Simulation summary

9R-Si [R3̄m, rhombohedral]
functional: PBEsol, quasi-harmonic to first order
PBEsol linear thermal expansion coefficient along the c axis at 300 K: 2.5 ppm/K
observed: Si (Fd-3m): linear thermal expansion coefficient = 2.49 10⁻⁶/K (270 to 291 K)

NbBO4 [I41/amd]
functional: PBEsol, quasi-harmonic to first order
PBEsol linear thermal expansion coefficient along the c axis at 300 K: 3.0 ppm/K